With transition-state theory on ωB97M-V//r²SCAN+rVV10, we obtain for tricarbonyl(2,3-dimethylbutadiene)ruthenium adsorbed on a full inhibitor layer of trimethoxy(propyl)silane (bound by Si(nPr)(OMe)3 + H* → SiC5H13O2* + CH4O; 2.8 per nm²), less one molecule per cell, on amorphous SiO2 with 4.1×10¹⁴ OH/cm² (1.45 nm² surface unit cell) (remark: not checked against measurements; one patch of a glass that a learned potential made; the slab has a lower form; with estimated vibrations) an Arrhenius E_des for intact molecular desorption at 250 °C of 0.81 eV, a decadic logarithm of the molecular desorption rate constant in s⁻¹ at 150 °C of 8.7, a decadic logarithm of the molecular desorption rate constant in s⁻¹ at 250 °C of 10.6 and a decadic logarithm of the molecular desorption rate constant in s⁻¹ at 350 °C of 11.9.